Formula; Case; Method; Remark; Result
bare amorphous HfO2 substrate; "reaction [C4H9S]* + MoCl5 → Cl* + [C4H9S]MoCl4 at a full inhibitor layer of butanethiol (bound by BuSH → C4H9S* + H*; 0.8 per nm²), 1.19 nm² periodic slab, gas held at 10 Pa"; transition-state theory on HSE06-D3(BJ)//r²SCAN+rVV10; "not checked against measurements; one patch of a glass that a learned potential made; with estimated vibrations"; "log10 of the net turnover frequency in s⁻¹ at 250 °C, neglecting competing reactions -1.0; log10 of the net turnover frequency in s⁻¹ at 400 °C, neglecting competing reactions 2.8; log10 of the net turnover frequency in s⁻¹ at 550 °C, neglecting competing reactions 4.0"
pristine Mo(110); "reaction Mo(PhEt)2 → Mo(PhEt)* + PhEt* (Mo(PhEt)2 = bis(ethylbenzene)molybdenum) at a full inhibitor layer of acetylacetone (enol) (bound by Hacac → C5H7O2* + ½ H2; 3.3 per nm²), 1.54 nm² periodic slab, gas held at 10 Pa"; transition-state theory on optB88-vdW//r²SCAN+rVV10; "not checked against measurements; a structure isn't fully relaxed; from a constrained structure, not a true saddle; its electronic state is in doubt; the final products' energy is unknown; the inhibitors move aside, over an unknown barrier; with estimated vibrations"; "log10 of the net turnover frequency in s⁻¹ at 150 °C, neglecting competing reactions -94.6; log10 of the net turnover frequency in s⁻¹ at 250 °C, neglecting competing reactions -76.7; log10 of the net turnover frequency in s⁻¹ at 350 °C, neglecting competing reactions -64.6"
methylated amorphous SiO2 (a model of SiOCH), with 2.8 Si-CH3 and 1.4 OH per nm²; reaction AlH3(NMe3) → AlH3* + NMe3 (AlH3(NMe3) = trihydrido(trimethylamine)aluminium), 1.45 nm² cell, gas at 10 Pa; transition-state theory on optB88-vdW//r²SCAN+rVV10; "r2SCAN+rVV10 missed its lab check on sticking probabilities; one patch of a glass that a learned potential made; the saddle may be that of another motion; the slab may have a lower form; with estimated vibrations"; "log10 of the net turnover frequency in s⁻¹ at 150 °C, neglecting competing reactions -1.3; log10 of the net turnover frequency in s⁻¹ at 250 °C, neglecting competing reactions -0.8; log10 of the net turnover frequency in s⁻¹ at 350 °C, neglecting competing reactions -0.6; log10 of the net turnover frequency in s⁻¹ at 450 °C, neglecting competing reactions -0.6"
amorphous Si3N4, surface groups: 4.3 NH2/nm² + 4.3 NH/nm²; "reaction N-H* + HfCp(NMe2)3 → N-Hf(C5H5)(NMe2)2* + HNMe2 (HfCp(NMe2)3 = (cyclopentadienyl)tris(dimethylamido)hafnium) at a full inhibitor layer of acetic acid (bound by AcOH + NH2* → C2H3O2* + NH3; 4.3 per nm²), 1.16 nm² periodic slab, gas held at 10 Pa"; transition-state theory on optB88-vdW//r²SCAN+rVV10; "not checked against measurements; a spectator ligand has slipped on or left its metal; from a constrained structure, not a true saddle; its edge-sharing tetrahedra may be unusually reactive; one patch of a glass that a learned potential made; the slab has a lower form; with estimated vibrations"; "log10 of the net turnover frequency in s⁻¹ at 150 °C, neglecting competing reactions -18.8; log10 of the net turnover frequency in s⁻¹ at 250 °C, neglecting competing reactions -16.0; log10 of the net turnover frequency in s⁻¹ at 350 °C, neglecting competing reactions -14.1"